Calculated properties

Within r²SCAN, H interstitial in amorphous In-Ga-O (In:Ga = 1:2) (q = -1, H bound to Ga (1.80 Å), In (1.96 Å) and In (2.10 Å), with its nearest O at 2.40 Å) (remark: a learned potential made the glass; this method's wavenumbers just missed their lab check) is found to have a highest hydrogen mode frequency, harmonic of 1430 cm^-1 and a Bader charge of the hydrogen atom of -0.49 e. Within r²SCAN, an O vacancy holding one H in amorphous In-Ga oxide (In:Ga = 1:1) (H bound to a pair of In atoms at distances of 1.82 and 2.44 Å, q = -1, no O closer to H than the one at 2.49 Å) (remark: a learned potential made the glass; this method's wavenumbers just missed their lab check) is found to have a highest hydrogen mode frequency, harmonic of 1501 cm^-1 and a Bader charge of the hydrogen atom of -0.48 e. Within r²SCAN, a-InGaZnO4 with interstitial H (charge: -1, H–Ga bond: 1.65 Å, H–Zn bond: 1.70 Å, nearest O to H: 2.36 Å) (remark: a learned potential made the glass; this method's wavenumbers just missed their lab check) is found to have a highest hydrogen mode frequency, harmonic of 1721 cm^-1 and a Bader charge of the hydrogen atom of -0.45 e. interstitial H in amorphous In-Ga-Zn oxide (In:Ga:Zn = 3:2:1) (charge -1, with H bonded to Ga at 1.56 Å, and 2.43 Å from the nearest O) was studied in r²SCAN (remark: a learned potential made the glass; this method's wavenumbers just missed their lab check), where its highest hydrogen mode frequency, harmonic equals 1856 cm^-1 and its Bader charge of the hydrogen atom equals -0.43 e. Within r²SCAN, an O vacancy holding one H in amorphous In-Ga-Zn oxide (In:Ga:Zn = 5:1:6) (charge +1, with H bonded to Ga at 1.63 Å, Zn at 1.72 Å, and 2.67 Å from the nearest O) (remark: a learned potential made the glass; this method's wavenumbers just missed their lab check) is found to have a highest hydrogen mode frequency, harmonic of 1738 cm^-1 and a Bader charge of the hydrogen atom of -0.44 e. Within r²SCAN, H interstitial in amorphous Ga-Zn-O (Ga:Zn = 1:1) (H bound to a pair of Zn atoms at distances of 1.66 and 1.69 Å, q = -1, no O closer to H than the one at 2.58 Å) (remark: a learned potential made the glass; this method's wavenumbers just missed their lab check) is found to have a highest hydrogen mode frequency, harmonic of 1703 cm^-1 and a Bader charge of the hydrogen atom of -0.43 e. Within r²SCAN, interstitial H in amorphous In-Ga-Zn oxide (In:Ga:Zn = 2:3:1) (charge -1, with H bonded to In at 1.77 Å, and 2.57 Å from the nearest O) (remark: a learned potential made the glass; this method's wavenumbers just missed their lab check) is found to have a highest hydrogen mode frequency, harmonic of 1608 cm^-1 and a Bader charge of the hydrogen atom of -0.42 e. Within r²SCAN, hydrogen interstitial defect in amorphous In-Ga-Zn oxide of metal composition In:Ga:Zn = 1:4:1 (charge: -1, H–Ga bond: 1.68 Å, H–Zn bond: 1.86 Å, nearest O to H: 2.44 Å) (remark: a learned potential made the glass; this method's wavenumbers just missed their lab check) is found to have a highest hydrogen mode frequency, harmonic of 1453 cm^-1 and a Bader charge of the hydrogen atom of -0.46 e. an O vacancy holding one H in amorphous In-Ga-Zn oxide (In:Ga:Zn = 1:2:1) (charge -1, with H bonded to Zn at 1.54 Å, Ga at 1.74 Å, and 2.28 Å from the nearest O) was studied in r²SCAN (remark: a learned potential made the glass; this method's wavenumbers just missed their lab check), where its highest hydrogen mode frequency, harmonic equals 1933 cm^-1 and its Bader charge of the hydrogen atom equals -0.39 e. Within r²SCAN, an O vacancy holding one H in amorphous In-Zn oxide (In:Zn = 1:2) (H bound to a pair of Zn atoms at distances of 1.61 and 1.76 Å, q = +1, no O closer to H than the one at 2.76 Å) (remark: a learned potential made the glass; this method's wavenumbers just missed their lab check) is found to have a highest hydrogen mode frequency, harmonic of 1587 cm^-1 and a Bader charge of the hydrogen atom of -0.42 e. hydrogen interstitial defect in amorphous In-Ga-Zn oxide of metal composition In:Ga:Zn = 4:1:1 (charge -1, with H bonded to In at 1.89 Å, Zn at 2.01 Å, In at 2.04 Å, and 2.52 Å from the nearest O) was studied in r²SCAN (remark: a learned potential made the glass; this method's wavenumbers just missed their lab check), where its highest hydrogen mode frequency, harmonic equals 1328 cm^-1 and its Bader charge of the hydrogen atom equals -0.45 e. Within r²SCAN, an O vacancy holding one H in amorphous In-Ga oxide (In:Ga = 2:1) (charge: -1, H–Ga bond: 1.74 Å, H–In bond: 1.90 Å, nearest O to H: 2.63 Å) (remark: a learned potential made the glass; this method's wavenumbers just missed their lab check) is found to have a highest hydrogen mode frequency, harmonic of 1474 cm^-1 and a Bader charge of the hydrogen atom of -0.49 e. Within r²SCAN, interstitial H in amorphous In-Ga-Zn oxide (In:Ga:Zn = 2:1:1) (charge -1, with H bonded to Ga at 1.76 Å, In at 2.08 Å, and 2.53 Å from the nearest O) (remark: a learned potential made the glass; this method's wavenumbers just missed their lab check) is found to have a highest hydrogen mode frequency, harmonic of 1327 cm^-1 and a Bader charge of the hydrogen atom of -0.51 e. Within r²SCAN, interstitial H in amorphous In-Ga oxide (In:Ga = 3:1) (charge -1, with H bonded to In at 1.82 Å, In at 1.91 Å, and 2.29 Å from the nearest O) (remark: a learned potential made the glass; this method's wavenumbers just missed their lab check) is found to have a highest hydrogen mode frequency, harmonic of 1590 cm^-1 and a Bader charge of the hydrogen atom of -0.40 e. interstitial H in amorphous In-Ga-Zn oxide (In:Ga:Zn = 1:3:2) (charge -1, with H bonded to Ga at 1.56 Å, Zn at 1.78 Å, and 2.37 Å from the nearest O) was studied in r²SCAN (remark: a learned potential made the glass; this method's wavenumbers just missed their lab check), where its highest hydrogen mode frequency, harmonic equals 2006 cm^-1 and its Bader charge of the hydrogen atom equals -0.40 e. Within r²SCAN, an O vacancy holding one H in amorphous In-Zn oxide (In:Zn = 2:1) (charge +1, with H bonded to In at 1.80 Å, In at 2.12 Å, and 2.48 Å from the nearest O) (remark: a learned potential made the glass; this method's wavenumbers just missed their lab check) is found to have a highest hydrogen mode frequency, harmonic of 1468 cm^-1 and a Bader charge of the hydrogen atom of -0.41 e.